DFT results

amorphous InGaZnO4, metal with a share of the trapped electrons at an O vacancy holding one H (charge -1; with two electrons trapped on metals) by LAK ΔSCF on r²SCAN geometries (remark: not checked against measurements; a learned potential made the glass; most sites may ionize in a larger cell; some sites aren't minima in HSE06; some sites include a lasting rearrangement of the glass; most sites are probably less stable than at charge +1) => scatter (1σ) of the core-level In 3d binding-energy shift (over 50 sites where that is In) 0.33 eV
amorphous In-Ga-Zn oxide (In:Ga:Zn = 1:1:2), metal with a share of the trapped electrons at interstitial H (charge -1; with two electrons trapped on metals) by HSE06 ΔSCF on r²SCAN geometries (remark: not checked against measurements; a learned potential made the glass; most sites may ionize in a larger cell; some sites aren't minima in HSE06; most sites include a lasting rearrangement of the glass; most sites are probably less stable than at charge +1) => scatter (1σ) of the core-level In 3d binding-energy shift (over 29 sites where that is In) 0.36 eV
amorphous In-Ga mixed oxide with a molar In-to-Ga ratio of 2:1, nearest metal to an H on metal at an O vacancy holding one H (charge +1) by r²SCAN ΔSCF (remark: not checked against measurements; a learned potential made the glass; some sites include a lasting rearrangement of the glass) => scatter (1σ) of the core-level In 3d binding-energy shift (over 10 sites where that is In) 0.24 eV
amorphous In-Zn oxide (In:Zn = 2:1), nearest metal to an H on metal at an O vacancy holding two H (charge +2) by r²SCAN ΔSCF (remark: not checked against measurements; a learned potential made the glass; some sites include a lasting rearrangement of the glass) => scatter (1σ) of the core-level In 3d binding-energy shift (over 6 sites where that is In) 0.23 eV
amorphous indium gallium zinc oxide with an atomic ratio of In:Ga:Zn = 2:1:3, metal atom (of those within 4 Å) whose 1s level changes most at an O vacancy (charge +2) by r²SCAN ΔSCF (remark: not checked against measurements; a learned potential made the glass; some sites include a lasting rearrangement of the glass) => scatter (1σ) of the core-level In 3d binding-energy shift (over 13 sites where that is In) 0.34 eV, scatter (1σ) of the core-level Zn 2p binding-energy shift (over 17 sites where that is Zn) 0.43 eV
amorphous In-Ga-Zn oxide (In:Ga:Zn = 4:1:1), nearest metal to an H on metal at an O vacancy holding two H (charge +2) by HSE06 ΔSCF on r²SCAN geometries (remark: not checked against measurements; a learned potential made the glass; some sites aren't minima in HSE06; some sites include a lasting rearrangement of the glass) => scatter (1σ) of the core-level In 3d binding-energy shift (over 6 sites where that is In) 0.19 eV